Sc-doped wurtzite AlN (33.3% of cations replaced), dopants in full columns along [0001], stress-free, Al32Sc16N48 cell; r2SCAN+rVV10; static dielectric tensor component ε11 = ε22 at constant strain (3 ∥ c): 9.47; ε∥(0) for E ∥ c at fixed strain: 12.58
O-loss channel forming TaBr⁻ in DEA to gaseous TaOBr; PBE0-D3(BJ)//ωB97X-D3(BJ) (remark: not checked against measurements; a ground state's spin is unsure); thermochemical threshold at 0 K: 6.66 eV